When ordered Sn₀.₅Ge₀.₅Te₀.₅S₀.₅ (space group R3m, No. 160) (temperature: 300) is calculated with derived from AMSET without the carriers' screening of phonons (r²SCAN's bands fitted to HSE06's, with spin-orbit coupling), and from the phonons' Boltzmann equation (r²SCAN+rVV10), the peak figure of merit with holes at 300 K for the calculated lattice is 0.19.
When ordered Ga₀.₂₅Al₀.₇₅Sb (space group P4̄3m, No. 215) is calculated with derived from AMSET without the carriers' screening of phonons (r²SCAN's bands fitted to HSE06's, with spin-orbit coupling), and from the phonons' Boltzmann equation (r²SCAN+rVV10), the peak figure of merit with holes at 300 K for the calculated lattice is 0.01.
When Ag2MgSnTe4 (space group I-4) (temperature: 300) is calculated with derived from AMSET without the carriers' screening of phonons (r²SCAN's bands fitted to HSE06's, with spin-orbit coupling), and from the phonons' Boltzmann equation (r²SCAN), the peak figure of merit with holes at 300 K for the calculated lattice is 0.20.
When CuCsO (space group Cmcm, No. 63) (temperature: 300) is calculated with derived from AMSET without the carriers' screening of phonons (r²SCAN's bands fitted to HSE06's, with spin-orbit coupling), and from the phonons' Boltzmann equation (r²SCAN+U), the peak figure of merit with holes at 300 K for the calculated lattice is 0.05.
When CdSb₂ (space group I4₁22, No. 98) (temperature: 300) is calculated with derived from AMSET without the carriers' screening of phonons (r²SCAN's bands fitted to HSE06's, with spin-orbit coupling), and from the phonons' Boltzmann equation (r²SCAN+rVV10), the peak figure of merit with holes at 300 K for the calculated lattice is 0.39.
When NaGe3P3 (space group Pmc21) (temperature: 300) is calculated with derived from AMSET without the carriers' screening of phonons (r²SCAN's bands fitted to HSE06's, with spin-orbit coupling), and from the phonons' Boltzmann equation (r²SCAN+rVV10), the peak figure of merit with holes at 300 K for the calculated lattice is 0.10.
We ran derived from AMSET without the carriers' screening of phonons (r²SCAN's bands fitted to HSE06's, with spin-orbit coupling), and from the phonons' Boltzmann equation (r²SCAN+rVV10) on stannite HgCu₂SiTe₄ and found that its peak figure of merit with holes at 300 K for the calculated lattice is 0.15.
We ran derived from AMSET without the carriers' screening of phonons (r²SCAN's bands fitted to HSE06's, with spin-orbit coupling), and from the phonons' Boltzmann equation (r²SCAN) on SnGe2Si (space group I-42d) and found that its peak figure of merit with holes at 300 K for the calculated lattice is 0.04.
We ran derived from AMSET without the carriers' screening of phonons (r²SCAN's bands fitted to HSE06's, with spin-orbit coupling), and from the phonons' Boltzmann equation (r²SCAN) on Ag2CdSnTe4 (space group I-4) (temperature: 300) and found that its peak figure of merit with holes at 300 K for the calculated lattice is 0.20.
We ran derived from AMSET without the carriers' screening of phonons (r²SCAN's bands fitted to HSE06's, with spin-orbit coupling), and from the phonons' Boltzmann equation (r²SCAN+rVV10) on CdAg₂P₈ (space group P2₁/c, No. 14) (temperature: 300) and found that its peak figure of merit with holes at 300 K for the calculated lattice is 0.16.
We ran derived from AMSET without the carriers' screening of phonons (r²SCAN's bands fitted to HSE06's, with spin-orbit coupling), and from the phonons' Boltzmann equation (r²SCAN+rVV10) on Sn₃S₄ (space group C2/m, No. 12) and found that its peak figure of merit with holes at 300 K for the calculated lattice is 0.09.